Relaxed structures from a DFT study of these cases:
- C on O's site with added H near the interface of amorphous HfO2 on amorphous InGaZnO4
- C on O's site near the interface of amorphous HfO2 on amorphous InGaZnO4

They can include metastable forms and reference structures, such as a clean host or a free molecule. Learned potentials proposed many of the starting structures, and made any amorphous part.

A periodic cell (CGa20HHf40In20O159Zn20, charge +2, net moment 1 μB), relaxed in r2SCAN:
261
Lattice="11 0 0 0 11 0 0 0 26.3517" pbc="T T T"
O 7.826 1.04 0.049
O 6.017 8.396 0.083
In 1.691 9.326 0.248
O 4.369 5.712 0.42
O 5.158 0.086 0.465
Ga 0.812 4.359 0.747
O 3.411 8.279 0.669
In 9.442 2.184 0.908
O 10.315 5.599 0.893
Zn 5.219 2.027 0.996
O 0.193 7.969 1.137
O 7.591 9.776 1.53
Zn 6.979 7.521 1.563
O 7.157 5.44 1.694
In 4.834 9.57 1.825
In 1.867 1.06 1.927
In 9.676 9.58 1.873
O 0.732 10.307 1.869
O 0.778 2.881 2.027
O 1.825 5.405 1.974
Zn 7.232 0.576 2.092
O 3.656 2.168 2.2
In 3.632 6.612 2.187
O 6.636 2.414 2.316
Ga 8.961 5.526 2.282
O 8.777 7.477 2.297
Ga 0.658 6.805 2.501
O 9.229 0.866 2.665
O 9.225 3.675 2.667
O 5.362 7.748 2.753
O 3.207 10.464 2.822
Zn 2.919 3.793 2.869
Zn 6.186 4.182 2.884
O 2.005 7.839 3.164
O 4.512 4.903 3.438
O 5.848 10.846 3.447
Ga 1.652 9.63 3.597
Zn 4.239 0.951 3.705
O 10.468 5.957 3.657
Zn 8.17 2.418 3.833
In 0.104 3.871 3.824
O 10.337 9.299 3.936
O 1.242 0.61 4.114
O 7.748 5.951 4.481
In 9.153 7.618 4.531
In 10.209 0.375 4.607
O 2.011 4.035 4.581
In 5.861 7.116 4.672
Ga 6.842 10.354 4.887
O 6.789 3.255 4.971
O 3.767 6.862 4.994
O 7.297 8.62 5.023
O 10.22 2.604 5.197
O 8.196 0.63 5.271
O 3.779 1.734 5.393
In 3.704 4.816 5.503
O 2.149 9.457 5.466
Ga 7.341 4.767 5.849
Zn 5.473 2.172 6.04
In 2.065 0.637 6.094
Ga 3.105 8.048 6.179
O 5.731 5.586 6.273
O 6.033 0.085 6.403
O 9.943 7.55 6.499
O 10.996 10.708 6.5
Zn 0.48 8.784 6.731
Ga 10.648 3.03 6.941
O 4.809 8.52 6.865
Ga 7.762 0.955 7.119
O 0.148 4.75 7.316
O 8.466 4.785 7.308
O 1.878 7.425 7.39
O 3.373 4.42 7.509
Ga 9.822 6.063 7.529
O 1.034 1.911 7.631
Ga 4.917 10.203 7.563
O 6.518 2.301 7.673
Zn 5.732 6.965 7.657
O 9.234 2.106 7.777
O 3.197 10.845 7.756
Zn 1.811 5.563 7.951
O 8.468 10.587 8.176
In 10.468 0.364 8.419
O 7.409 7.039 8.606
In 7.886 3.468 8.941
O 0.765 9.572 8.868
In 7.94 8.899 9.149
Zn 2.094 2.258 9.165
Ga 4.291 4.548 9.165
O 4.636 6.446 9.152
O 5.706 10.656 9.165
Zn 5.504 1.617 9.349
O 10.421 6.609 9.257
Ga 2.501 10.1 9.315
O 3.941 2.734 9.661
O 6.148 4.414 9.921
O 2.48 5.415 9.909
Ga 0.145 8.225 9.989
O 3.771 8.952 9.983
O 7.213 1.934 10.252
O 2.348 0.527 10.428
O 10.212 0.858 10.391
Ga 3.289 7.148 10.367
O 9.296 3.882 10.461
In 6.382 6.452 10.572
O 9.533 8.898 10.557
Ga 9.764 5.629 10.694
Ga 5.275 9.766 10.788
O 1.361 2.834 10.935
O 6.702 8.602 10.854
O 1.587 7.828 11.049
In 8.376 0.57 11.239
Ga 1.745 4.556 11.413
Zn 0.723 0.456 11.525
O 8.303 6.333 11.536
O 4.564 6.821 11.739
In 3.243 2.081 11.776
Zn 6.619 3.103 11.809
O 5.215 1.443 11.859
O 0.127 5.286 11.888
C 5.441 0.152 12.169
O 3.393 4.202 12.258
In 10.021 3.156 12.378
In 8.796 8.301 12.475
O 0.586 9.89 12.633
O 8.088 2.038 12.819
O 8.392 10.36 12.894
Ga 1.254 8.243 12.973
O 10.893 1.431 13.123
O 6.26 4.461 13.113
Ga 3.913 5.775 13.07
H 5.503 10.937 13.245
O 10.593 7.448 13.365
O 2.791 0.949 13.535
Zn 7.829 5.632 13.517
O 2.228 6.674 13.476
O 1.094 3.811 13.658
O 7.513 7.484 13.825
Zn 10.319 10.607 13.837
O 9.435 4.521 13.915
Hf 0.344 5.665 14.138
O 4.279 8.554 14.329
Zn 6.147 8.552 14.335
Hf 7.521 0.882 14.492
Hf 1.363 2.017 14.515
Zn 3.342 10.286 14.492
O 5.74 2.089 14.925
O 4.407 5.721 14.851
O 1.811 8.883 15.007
Hf 5.737 4.186 15.115
O 6.518 10.286 15.268
O 9.122 10.882 15.303
Hf 3.169 7.352 15.622
O 0.739 0.324 15.702
O 8.374 2.284 15.721
O 7.314 5.161 15.759
O 1.682 5.793 15.819
O 10.184 5.933 15.825
O 2.731 2.641 15.905
O 10.962 2.773 15.888
Hf 9.24 4.158 16.085
O 4.134 10.77 16.248
Hf 9.954 1.149 16.599
Hf 4.498 1.685 16.556
Hf 0.947 9.613 16.84
O 5.15 3.737 16.978
O 7.183 8 17.027
O 10.471 8.163 17.123
Hf 5.815 9.597 17.108
O 4.476 8.006 17.154
O 2.025 7.838 17.345
Hf 0.455 6.372 17.406
Hf 1.729 3.382 17.551
O 10.862 4.311 17.628
Hf 7.06 6.024 17.847
O 8.414 4.555 17.904
O 10.262 10.549 17.852
O 5.762 1.329 18.05
Hf 8.825 8.758 18.182
O 9.236 1.924 18.344
O 2.133 10.325 18.261
O 3.375 2.356 18.382
O 7.489 10.277 18.368
O 2.045 5.185 18.576
O 0.901 1.998 18.68
O 4.937 9.901 18.932
Hf 3.311 8.585 19
Hf 5.202 3.285 19.107
O 5.785 5.258 19.064
O 8.148 7.104 19.165
Hf 9.832 3.71 19.312
O 10.533 6.114 19.335
Hf 9.673 0.416 19.718
Hf 2.478 0.865 19.706
O 1.495 7.862 19.817
Hf 6.181 0.294 19.889
O 9.815 9.13 19.964
O 6.769 2.549 20.184
O 4.473 1.318 20.443
Hf 1.311 5.828 20.377
O 8.563 4.709 20.469
O 4.117 7.502 20.521
O 2.842 9.97 20.646
O 0.482 0.219 20.651
O 9.659 2.188 20.817
O 4.226 3.956 20.762
O 0.362 4.069 20.751
O 8.04 0.122 20.852
Hf 9.189 6.583 20.937
Hf 0.658 9.165 21.15
O 2.216 2.089 21.366
O 5.92 9.95 21.576
Hf 4.482 5.812 21.693
Hf 7.46 3.596 21.775
O 0.023 7.039 21.8
O 7.889 7.812 21.844
Hf 0.337 2.283 21.926
O 6.407 5.304 22.113
O 2.405 5.939 22.051
Hf 4.057 2.399 22.318
Hf 4.061 9.306 22.288
Hf 7.857 9.759 22.402
O 1.994 8.702 22.648
O 10.039 9.575 22.586
O 8.815 5.529 22.835
O 3.919 0.269 22.856
O 6.076 2.477 22.89
O 4.961 7.431 23.076
O 4.046 4.335 23.221
O 8.622 2.894 23.302
O 0.561 0.832 23.478
Hf 7.178 6.724 23.536
Hf 1.419 6.982 23.513
O 0.334 3.422 23.569
O 8.454 0.091 24.011
O 7.204 8.74 24.1
O 3.206 2.165 24.308
Hf 9.605 4.411 24.405
Hf 10.337 10.435 24.417
O 3.895 9.306 24.517
O 6.059 0.316 24.552
Hf 7.222 2.013 24.607
O 10.986 6.025 24.62
O 2.868 6.368 24.736
O 5.819 5.835 24.824
Hf 4.067 0.285 24.888
O 0.54 8.626 24.917
Hf 1.142 2.07 25.041
Hf 3.928 4.349 25.197
O 8.417 6.339 25.233
Hf 4.517 7.44 25.308
O 5.505 3.061 25.716
O 8.165 3.605 25.674
Hf 7.213 10.03 25.78
O 10.732 0.802 25.947
Hf 10.075 7.273 25.915
O 9.238 9.25 25.919
O 10.679 3.334 25.965
O 2.192 3.709 26.029
O 2.332 0.414 26.128
Zn 6.784 4.885 26.241

A periodic cell (CGa20HHf40In20O159Zn20, charge +1), relaxed in r2SCAN:
261
Lattice="11 0 0 0 11 0 0 0 26.3517" pbc="T T T"
O 7.911 1.01 0.059
O 6.08 8.37 0.101
In 1.754 9.281 0.25
O 4.417 5.684 0.443
O 5.215 0.065 0.473
Ga 0.887 4.324 0.729
O 3.468 8.236 0.682
In 9.557 2.14 0.885
O 10.386 5.57 0.873
Zn 5.251 2.006 1.001
O 0.234 7.934 1.127
O 7.645 9.748 1.534
Zn 7.001 7.473 1.587
O 7.204 5.404 1.683
In 4.87 9.538 1.817
In 1.896 1.024 1.888
In 9.716 9.541 1.852
O 0.763 10.271 1.853
Zn 7.281 0.575 2.039
O 0.785 2.834 1.999
O 1.86 5.356 1.995
O 3.672 2.132 2.186
Ga 9.017 5.492 2.227
In 3.663 6.573 2.214
O 6.646 2.401 2.349
O 8.808 7.434 2.297
Ga 0.679 6.761 2.49
O 9.278 0.841 2.632
O 9.253 3.647 2.637
O 5.388 7.721 2.782
O 3.224 10.421 2.82
Zn 2.953 3.745 2.897
Zn 6.205 4.191 2.884
O 2.013 7.812 3.149
O 5.861 10.841 3.382
O 4.519 4.849 3.458
O 10.478 5.919 3.645
Ga 1.642 9.605 3.572
Zn 4.24 0.912 3.69
Zn 8.166 2.43 3.807
In 0.117 3.835 3.798
O 10.342 9.279 3.925
O 1.25 0.613 4.075
O 7.689 5.977 4.539
In 9.137 7.593 4.508
In 10.212 0.374 4.56
O 2.007 3.975 4.595
In 5.819 7.159 4.745
Ga 6.861 10.365 4.815
O 3.708 6.793 4.943
O 6.808 3.269 4.99
O 7.306 8.64 5
O 8.183 0.674 5.194
O 10.215 2.612 5.195
O 3.758 1.733 5.363
O 2.072 9.424 5.44
In 3.669 4.775 5.545
Ga 7.289 4.79 5.889
Zn 5.469 2.172 5.957
In 2.017 0.665 6.064
Ga 3.002 7.981 6.099
O 5.992 0.1 6.295
O 5.651 5.561 6.308
O 9.905 7.527 6.479
O 10.971 10.759 6.46
O 4.759 8.465 6.709
Zn 0.404 8.793 6.705
Ga 10.637 3.04 6.939
Ga 7.761 0.993 7.031
O 0.079 4.758 7.38
O 8.357 4.849 7.392
O 1.825 7.383 7.357
Ga 4.847 10.162 7.382
O 1.009 1.931 7.624
O 6.484 2.286 7.633
O 3.291 4.436 7.571
Ga 9.765 6.078 7.555
Zn 5.55 6.934 7.694
O 3.145 10.788 7.668
O 9.183 2.158 7.763
Zn 1.745 5.566 8.042
O 8.456 10.597 8.018
In 10.423 0.374 8.402
O 7.228 7.184 8.604
O 0.597 9.492 8.736
In 7.795 3.438 8.943
O 5.717 10.547 8.975
In 7.742 9.069 9.121
Zn 5.444 1.518 9.196
Zn 2.033 2.205 9.217
O 4.523 6.399 9.229
Ga 2.347 10.002 9.181
Ga 4.175 4.519 9.254
O 10.279 6.631 9.3
O 3.949 2.66 9.613
O 3.645 8.836 9.759
O 6.094 4.47 10.011
Ga 10.964 8.283 9.995
O 2.375 5.38 10.075
O 2.121 0.434 10.244
O 10.112 0.947 10.335
O 6.981 1.912 10.305
In 6.322 6.581 10.533
Ga 3.132 7.126 10.456
O 9.354 9 10.508
O 8.972 3.954 10.615
Ga 5.082 9.775 10.579
Ga 9.602 5.686 10.754
O 6.547 8.717 10.867
O 1.453 2.73 11.013
O 1.446 7.975 11.045
In 8.364 0.765 11.327
Zn 0.658 0.699 11.571
Ga 1.663 4.428 11.648
O 8.181 6.48 11.587
In 3.461 1.912 11.748
Zn 6.675 3.422 11.696
O 4.481 6.911 11.825
O 10.976 5.263 11.894
H 3.384 10.519 11.993
C 4.42 10.89 12.001
O 3.447 4.051 12.229
In 8.683 8.503 12.47
O 0.179 9.992 12.529
In 9.752 3.341 12.572
O 7.81 2.246 12.847
Ga 4.387 5.442 12.904
O 7.928 10.506 12.859
Ga 1.059 8.427 12.953
O 10.625 1.583 13.093
O 6.123 4.676 13.126
O 4.965 10.616 13.306
O 2.384 1.114 13.429
O 2.018 6.807 13.443
O 10.409 7.562 13.378
O 1.008 3.972 13.643
Zn 7.633 5.937 13.712
Zn 5.817 8.924 13.704
O 7.253 7.787 13.766
Zn 10.182 10.787 13.929
O 9.219 4.782 13.982
Hf 0.22 5.826 14.157
Zn 3.244 10.624 14.393
Hf 7.147 0.996 14.505
Hf 1.189 2.187 14.585
O 1.979 9.054 14.638
O 5.385 2.24 14.805
O 4.255 5.644 14.753
O 8.733 10.897 15.246
Hf 5.571 4.199 15.309
Hf 3.04 7.315 15.253
O 4.752 8.463 15.286
O 0.453 0.37 15.535
O 7.983 2.383 15.725
O 10.496 2.758 15.664
O 1.646 5.878 15.764
O 5.99 10.939 15.849
O 7.142 5.279 15.866
O 10.175 5.996 15.943
O 2.524 2.7 15.995
Hf 9.109 4.252 16.109
O 3.201 10.965 16.278
Hf 9.665 1.127 16.516
Hf 4.547 1.435 16.602
Hf 1.287 9.871 16.781
O 7.578 8.125 16.893
Hf 5.881 9.122 16.89
O 4.943 3.66 17.065
O 2.448 7.995 17.119
O 10.844 8.292 17.109
Hf 0.626 6.43 17.425
O 0.073 4.255 17.549
Hf 1.948 3.405 17.783
O 5.146 7.432 17.832
O 10.43 10.656 17.782
O 8.471 4.667 17.928
Hf 6.956 6.19 17.969
O 5.885 1.413 18.107
Hf 9.103 8.821 18.125
O 9.294 2.001 18.297
O 3.463 2.131 18.417
O 2.12 10.266 18.489
O 7.94 10.431 18.52
O 2.213 5.289 18.599
O 5.087 9.9 18.635
O 1.001 2.091 18.913
Hf 3.552 8.478 19.031
Hf 5.296 3.17 19.16
Hf 9.961 3.758 19.236
O 5.956 5.096 19.228
O 8.211 7.218 19.166
O 10.624 6.085 19.279
Hf 9.718 0.446 19.662
O 1.653 7.806 19.709
Hf 6.342 0.241 19.817
Hf 2.579 0.808 19.802
O 10.018 9.075 19.944
O 6.892 2.454 20.219
Hf 1.404 5.835 20.411
O 4.612 1.251 20.479
O 8.688 4.723 20.463
O 4.26 7.485 20.629
O 0.54 0.201 20.7
O 0.474 4.082 20.749
O 3.057 9.892 20.659
O 9.716 2.233 20.764
O 4.258 3.859 20.79
O 8.163 0.134 20.933
Hf 9.275 6.597 20.888
Hf 0.79 9.145 21.072
O 2.327 2.025 21.465
O 6.029 9.872 21.491
Hf 7.635 3.529 21.735
Hf 4.613 5.705 21.695
O 0.141 7.03 21.745
Hf 0.415 2.265 21.874
O 7.979 7.777 21.855
O 6.526 5.222 22.137
O 2.522 5.912 22.059
Hf 4.187 2.326 22.347
Hf 4.206 9.222 22.293
Hf 7.956 9.727 22.396
O 2.096 8.676 22.622
O 10.126 9.522 22.584
O 8.932 5.513 22.828
O 4.056 0.205 22.87
O 6.216 2.455 22.908
O 5.089 7.354 23.106
O 4.161 4.286 23.241
O 8.777 2.83 23.278
O 0.626 0.812 23.462
O 0.448 3.395 23.54
Hf 7.263 6.676 23.534
Hf 1.527 6.971 23.501
O 8.543 0.067 24.018
O 7.284 8.71 24.105
O 3.314 2.109 24.333
Hf 9.714 4.381 24.363
Hf 10.435 10.405 24.386
O 3.99 9.242 24.528
O 6.15 0.28 24.567
Hf 7.354 1.956 24.576
O 0.083 6.006 24.594
O 2.95 6.337 24.737
Hf 4.153 0.221 24.896
O 5.912 5.791 24.86
O 0.629 8.602 24.904
Hf 1.231 2.045 25.004
Hf 4.022 4.312 25.214
O 8.502 6.312 25.228
Hf 4.606 7.385 25.324
O 8.263 3.566 25.627
O 5.595 3.049 25.751
Hf 7.295 9.986 25.779
O 10.826 0.784 25.935
O 10.771 3.313 25.932
Hf 10.153 7.246 25.878
O 9.321 9.225 25.913
O 2.28 3.669 26.035
O 2.402 0.35 26.12
Zn 6.867 4.791 26.238

A periodic cell (CGa20HHf40In20O159Zn20, net moment 1 μB), relaxed in r2SCAN:
261
Lattice="11 0 0 0 11 0 0 0 26.3517" pbc="T T T"
O 7.871 1.061 0.056
O 6.059 8.418 0.097
In 1.729 9.332 0.229
O 4.388 5.728 0.437
O 5.185 0.1 0.458
Ga 0.884 4.361 0.71
O 3.444 8.287 0.665
In 9.536 2.19 0.877
O 10.392 5.625 0.897
Zn 5.234 2.035 0.978
O 0.222 7.986 1.11
O 7.632 9.798 1.534
O 7.209 5.481 1.645
Zn 6.997 7.553 1.597
In 4.84 9.591 1.82
O 0.746 10.323 1.84
In 1.887 1.066 1.904
In 9.705 9.587 1.852
O 0.756 2.865 1.978
O 1.854 5.388 1.979
Zn 7.267 0.622 2.06
O 3.667 2.171 2.19
In 3.642 6.628 2.205
O 6.616 2.459 2.348
Ga 9.005 5.55 2.253
O 8.808 7.496 2.304
Ga 0.657 6.789 2.464
O 9.246 0.905 2.649
O 9.23 3.698 2.638
Zn 6.156 4.265 2.743
O 5.367 7.777 2.78
O 3.204 10.467 2.832
Zn 2.95 3.798 2.876
O 1.989 7.851 3.125
O 4.522 4.897 3.437
O 5.854 10.893 3.401
O 10.472 5.96 3.65
Ga 1.611 9.638 3.575
Zn 4.226 0.963 3.717
Zn 8.137 2.487 3.808
In 0.106 3.864 3.793
O 10.349 9.329 3.918
O 1.238 0.641 4.096
O 7.675 6.008 4.461
In 9.136 7.642 4.515
In 10.204 0.413 4.589
O 2.005 4 4.572
In 5.787 7.205 4.747
Ga 6.841 10.399 4.844
O 3.669 6.808 4.934
O 7.294 8.669 4.996
O 6.85 3.218 5.11
O 8.191 0.665 5.245
O 10.214 2.65 5.209
O 3.757 1.746 5.415
O 2.067 9.445 5.436
In 3.672 4.785 5.536
Ga 7.29 4.838 5.817
Zn 5.476 2.162 6.036
In 2.025 0.643 6.098
Ga 2.987 8 6.104
O 5.981 0.112 6.344
O 5.663 5.604 6.291
O 9.933 7.569 6.47
O 10.959 10.771 6.509
O 4.758 8.447 6.7
Zn 0.407 8.839 6.776
Ga 10.651 3.077 6.95
Ga 7.795 0.989 7.077
O 8.357 4.966 7.325
O 0.083 4.793 7.434
O 1.829 7.461 7.413
Ga 4.86 10.118 7.442
O 1 1.938 7.63
O 3.285 4.527 7.563
Ga 9.792 6.146 7.571
Zn 5.557 6.937 7.724
O 3.134 10.722 7.714
O 6.52 2.245 7.776
O 9.19 2.217 7.797
Zn 1.749 5.632 8.079
O 8.455 10.648 8.151
In 10.425 0.408 8.468
O 7.19 7.264 8.693
In 7.784 3.604 8.827
O 0.592 9.543 8.866
O 5.691 10.456 9.033
Zn 5.362 1.413 9.13
Zn 2 2.214 9.214
Ga 4.152 4.517 9.257
O 4.545 6.392 9.283
O 10.224 6.66 9.349
In 7.541 9.191 9.27
Ga 2.391 9.968 9.273
O 3.915 2.652 9.489
O 6.12 4.373 10.03
O 3.676 8.881 10.005
O 2.393 5.386 10.103
Ga 10.887 8.322 10.09
O 2.214 0.437 10.32
O 10.11 0.999 10.436
O 8.874 3.87 10.611
In 6.328 6.571 10.567
Ga 3.161 7.131 10.558
O 9.267 9.05 10.623
O 6.442 1.439 10.824
Ga 9.577 5.619 10.756
O 1.394 2.711 10.998
O 1.397 7.885 11.075
O 6.493 8.727 11.088
Ga 4.958 9.857 11.115
In 8.37 0.57 11.376
Zn 0.711 0.616 11.607
C 5.378 0.761 11.609
In 3.486 1.854 11.622
Ga 1.699 4.396 11.642
O 8.169 6.386 11.629
Zn 6.777 3.355 11.732
O 10.948 5.126 11.868
O 4.549 6.742 11.897
O 3.49 3.953 12.129
In 9.87 3.197 12.482
In 8.573 8.409 12.558
O 0.281 9.935 12.565
H 5.693 0.7 12.662
O 7.965 2.15 12.848
O 4.181 9.395 12.773
Ga 4.457 5.231 12.915
Ga 1.056 8.309 12.961
O 8.116 10.472 13.079
O 10.776 1.527 13.235
O 6.18 4.525 13.179
O 2.597 0.973 13.319
O 10.389 7.451 13.345
O 2.001 6.67 13.447
Zn 5.483 8.23 13.465
O 1.17 3.908 13.59
Zn 7.753 5.777 13.738
O 7.188 7.603 13.835
O 9.38 4.59 14.002
Zn 10.274 10.687 13.972
Hf 0.213 5.705 14.14
Zn 3.248 10.295 14.162
Hf 1.437 2.11 14.47
Hf 7.449 0.947 14.641
O 4.245 5.501 14.741
O 1.83 8.837 14.747
O 5.676 2.248 15.073
Hf 2.977 7.122 15.274
O 4.699 8.199 15.311
Hf 5.668 4.225 15.41
O 8.987 10.87 15.431
O 0.688 0.31 15.538
O 8.454 2.352 15.713
O 7.339 5.199 15.701
O 6.111 10.82 15.715
O 2.897 2.612 15.837
O 1.637 5.639 15.835
O 0.11 2.796 15.936
O 10.193 6.013 15.917
O 3.373 10.713 16.06
Hf 9.19 4.261 16.211
Hf 4.529 1.256 16.519
Hf 10.027 1.158 16.591
Hf 1.301 9.723 16.724
Hf 5.829 9.029 16.76
O 7.515 8.059 16.917
O 2.398 7.841 17.14
O 10.8 8.255 17.134
O 5.372 4.266 17.342
Hf 1.77 3.352 17.471
Hf 0.597 6.407 17.455
O 10.884 4.336 17.656
O 10.486 10.598 17.84
O 5.088 7.394 17.901
O 5.852 1.46 18.031
O 8.307 4.608 17.974
Hf 6.744 6.098 18.144
Hf 9.035 8.756 18.135
O 9.334 1.988 18.305
O 3.469 2.271 18.257
O 2.256 10.257 18.348
O 5.108 9.911 18.515
O 1.027 1.971 18.64
O 2.114 5.14 18.555
O 7.964 10.407 18.569
Hf 3.548 8.492 19.007
Hf 5.211 3.206 19.151
O 8.117 7.178 19.186
Hf 9.831 3.79 19.315
O 10.591 6.117 19.323
Hf 9.661 0.43 19.645
Hf 6.308 0.245 19.744
Hf 2.558 0.838 19.673
O 5.845 5.283 19.698
O 1.665 7.767 19.682
O 9.975 8.902 19.98
O 6.843 2.497 20.152
O 4.557 1.271 20.365
Hf 1.392 5.762 20.379
O 0.507 0.165 20.607
O 8.642 4.788 20.556
O 2.997 9.921 20.608
O 0.437 4.027 20.722
O 4.266 7.589 20.65
O 9.688 2.21 20.767
O 4.156 3.83 20.785
O 8.104 0.179 20.927
Hf 9.264 6.712 20.909
Hf 0.795 9.118 21.033
O 2.269 1.99 21.373
O 5.981 9.923 21.436
Hf 4.678 5.717 21.587
Hf 7.527 3.536 21.722
O 0.171 7.024 21.75
O 7.891 7.837 21.845
Hf 0.383 2.232 21.869
O 2.555 5.934 21.99
Hf 4.181 9.224 22.248
Hf 4.12 2.333 22.315
O 6.52 5.205 22.28
Hf 7.897 9.785 22.392
O 2.08 8.691 22.598
O 10.066 9.556 22.566
O 4.029 0.224 22.83
O 6.154 2.415 22.863
O 8.972 5.679 22.87
O 5.093 7.393 23.083
O 4.157 4.29 23.209
O 8.699 2.914 23.252
O 0.612 0.817 23.449
O 0.404 3.401 23.51
Hf 7.251 6.735 23.547
Hf 1.534 6.968 23.454
O 8.514 0.127 24.009
O 7.264 8.766 24.113
O 3.253 2.117 24.28
Hf 9.701 4.425 24.331
Hf 10.397 10.425 24.367
O 3.957 9.269 24.503
O 6.118 0.306 24.555
Hf 7.298 2.001 24.574
O 0.098 6.027 24.605
O 2.958 6.346 24.7
Hf 4.12 0.245 24.858
O 5.888 5.843 24.87
O 0.609 8.636 24.878
Hf 1.205 2.073 25
Hf 4.021 4.36 25.178
O 8.479 6.35 25.272
Hf 4.583 7.428 25.316
O 8.258 3.599 25.616
O 5.576 3.057 25.704
Hf 7.271 10.035 25.784
O 10.784 0.827 25.912
O 10.757 3.369 25.915
Hf 10.154 7.282 25.869
O 9.301 9.262 25.904
O 2.276 3.695 26.008
O 2.377 0.398 26.104
Zn 6.934 4.897 26.192
